With DFT-r2SCAN, we obtain for tetragonal Be1 C1 N2 (space group I$\bar{4}$m2) a root-mean-square displacement of Be along one axis at 0 K of 0.062 angstrom, a root-mean-square displacement of C along one axis at 0 K of 0.054 angstrom and a root-mean-square displacement of N along one axis at 0 K of 0.056 angstrom.
With DFT-r2SCAN, we obtain for cubic B6 O12 S1 Zn4 (space group I$\bar{4}$3m) a root-mean-square displacement of Zn along one axis at 0 K of 0.040 angstrom, a root-mean-square displacement of B along one axis at 0 K of 0.048 angstrom, a root-mean-square displacement of O along one axis at 0 K of 0.049 angstrom and a root-mean-square displacement of S along one axis at 0 K of 0.046 angstrom.
With DFT-r2SCAN, we obtain for CrV4S8 (space group P63/mmc) a root-mean-square displacement of Cr along one axis at 0 K of 0.041 angstrom, a root-mean-square displacement of V along one axis at 0 K of 0.039 angstrom and a root-mean-square displacement of S along one axis at 0 K of 0.046 angstrom.
Calculations on tetragonal Ag1 Ga1 S4 Si1 (space group I$\bar{4}$) with DFT-r2SCAN yield a root-mean-square displacement of Ag along one axis at 0 K of 0.052 angstrom, a root-mean-square displacement of Ga along one axis at 0 K of 0.044 angstrom, a root-mean-square displacement of Si along one axis at 0 K of 0.049 angstrom and a root-mean-square displacement of S along one axis at 0 K of 0.054 angstrom.
Calculations on rhombohedral lithium hexafluoroantimonate (space group R$\bar{3}$) with DFT-r2SCAN yield a root-mean-square displacement of Li along one axis at 0 K of 0.091 angstrom, a root-mean-square displacement of Sb along one axis at 0 K of 0.036 angstrom and a root-mean-square displacement of F along one axis at 0 K of 0.067 angstrom.
Calculations on monoclinic lanthanum cobalt manganite with r2SCAN+U yield a root-mean-square displacement of La along one axis at 0 K of 0.033 angstrom, a root-mean-square displacement of Co along one axis at 0 K of 0.037 angstrom, a root-mean-square displacement of Mn along one axis at 0 K of 0.034 angstrom and a root-mean-square displacement of O along one axis at 0 K of 0.058 angstrom.
Calculations on rhombohedral zinc hexafluorotitanate (space group R$\bar{3}$) with DFT-r2SCAN yield a root-mean-square displacement of Zn along one axis at 0 K of 0.043 angstrom, a root-mean-square displacement of Ti along one axis at 0 K of 0.041 angstrom and a root-mean-square displacement of F along one axis at 0 K of 0.067 angstrom.
With DFT-r2SCAN, we obtain for rock-salt GaN (space group Fm-3m) a root-mean-square displacement of Ga along one axis at 0 K of 0.036 angstrom and a root-mean-square displacement of N along one axis at 0 K of 0.054 angstrom.
With r2SCAN+rVV10, we obtain for orthorhombic Bi2 Ca2 Mg1 (space group Cmc2$_{1}$) a root-mean-square displacement of Ca along one axis at 0 K of 0.059 angstrom, a root-mean-square displacement of Mg along one axis at 0 K of 0.062 angstrom and a root-mean-square displacement of Bi along one axis at 0 K of 0.038 angstrom.
Calculations on Ba4ZrSe6 (space group R-3c) with r2SCAN+rVV10 yield a root-mean-square displacement of Ba along one axis at 0 K of 0.041 angstrom, a root-mean-square displacement of Zr along one axis at 0 K of 0.040 angstrom and a root-mean-square displacement of Se along one axis at 0 K of 0.045 angstrom.
With DFT-r2SCAN, we obtain for rhombohedral Ir1 O6 Sc1 Sr3 (space group R$\bar{3}$c) a root-mean-square displacement of Sr along one axis at 0 K of 0.038 angstrom, a root-mean-square displacement of Sc along one axis at 0 K of 0.039 angstrom, a root-mean-square displacement of Ir along one axis at 0 K of 0.025 angstrom and a root-mean-square displacement of O along one axis at 0 K of 0.056 angstrom.
With DFT-r2SCAN, we obtain for hexagonal La7 Pd3 (space group P6$_{3}$mc) a root-mean-square displacement of La along one axis at 0 K of 0.044 angstrom and a root-mean-square displacement of Pd along one axis at 0 K of 0.048 angstrom.
Calculations on monoclinic Ce1 Rb2 S6 Sc2 (space group C2/m) with r2SCAN+rVV10 yield a root-mean-square displacement of Rb along one axis at 0 K of 0.053 angstrom, a root-mean-square displacement of Ce along one axis at 0 K of 0.036 angstrom, a root-mean-square displacement of Sc along one axis at 0 K of 0.048 angstrom and a root-mean-square displacement of S along one axis at 0 K of 0.053 angstrom.
Calculations on monoclinic F6 Sn1 Zr1 (space group P2/c) with r2SCAN+rVV10 yield a root-mean-square displacement of Zr along one axis at 0 K of 0.034 angstrom, a root-mean-square displacement of Sn along one axis at 0 K of 0.041 angstrom and a root-mean-square displacement of F along one axis at 0 K of 0.065 angstrom.
With r2SCAN+U, we obtain for tetragonal Cr1 Ga1 O6 Sn1 (space group P4$_{2}$nm) a root-mean-square displacement of Ga along one axis at 0 K of 0.038 angstrom, a root-mean-square displacement of Cr along one axis at 0 K of 0.037 angstrom, a root-mean-square displacement of Sn along one axis at 0 K of 0.031 angstrom and a root-mean-square displacement of O along one axis at 0 K of 0.053 angstrom.
With r2SCAN+rVV10, we obtain for monoclinic H2 O14 Pd1 S4 (space group P2$_{1}$/c) a root-mean-square displacement of Pd along one axis at 0 K of 0.040 angstrom, a root-mean-square displacement of H along one axis at 0 K of 0.136 angstrom, a root-mean-square displacement of S along one axis at 0 K of 0.047 angstrom and a root-mean-square displacement of O along one axis at 0 K of 0.067 angstrom.
Calculations on orthorhombic magnesium selenate (space group Cmcm) with DFT-r2SCAN yield a root-mean-square displacement of Mg along one axis at 0 K of 0.053 angstrom, a root-mean-square displacement of Se along one axis at 0 K of 0.035 angstrom and a root-mean-square displacement of O along one axis at 0 K of 0.058 angstrom.
Calculations on tetragonal Co1 Fe1 Mn6 (space group P4/mmm) with DFT-r2SCAN yield a root-mean-square displacement of Mn along one axis at 0 K of 0.042 angstrom, a root-mean-square displacement of Fe along one axis at 0 K of 0.040 angstrom and a root-mean-square displacement of Co along one axis at 0 K of 0.039 angstrom.
With r2SCAN+rVV10, we obtain for monoclinic Li1 O8 (space group P2/m) a root-mean-square displacement of Li along one axis at 0 K of 0.099 angstrom and a root-mean-square displacement of O along one axis at 0 K of 0.081 angstrom.
Calculations on BaSr5Te6 (space group C2/m) with r2SCAN+rVV10 yield a root-mean-square displacement of Ba along one axis at 0 K of 0.040 angstrom, a root-mean-square displacement of Sr along one axis at 0 K of 0.046 angstrom and a root-mean-square displacement of Te along one axis at 0 K of 0.041 angstrom.
With r2SCAN+rVV10, we obtain for orthorhombic In4 S3 (space group Pnnm) a root-mean-square displacement of In along one axis at 0 K of 0.047 angstrom and a root-mean-square displacement of S along one axis at 0 K of 0.056 angstrom.
With DFT-r2SCAN, we obtain for ZrMn6Ge6 (space group P6/mmm) a root-mean-square displacement of Zr along one axis at 0 K of 0.036 angstrom, a root-mean-square displacement of Mn along one axis at 0 K of 0.038 angstrom and a root-mean-square displacement of Ge along one axis at 0 K of 0.039 angstrom.
Calculations on monoclinic Li4 O6 Ru1 Tc1 (space group C2) with DFT-r2SCAN yield a root-mean-square displacement of Li along one axis at 0 K of 0.090 angstrom, a root-mean-square displacement of Ru along one axis at 0 K of 0.030 angstrom, a root-mean-square displacement of Tc along one axis at 0 K of 0.031 angstrom and a root-mean-square displacement of O along one axis at 0 K of 0.053 angstrom.
With DFT-r2SCAN, we obtain for orthorhombic N1 Zr4 (space group Cmce) a root-mean-square displacement of Zr along one axis at 0 K of 0.036 angstrom and a root-mean-square displacement of N along one axis at 0 K of 0.053 angstrom.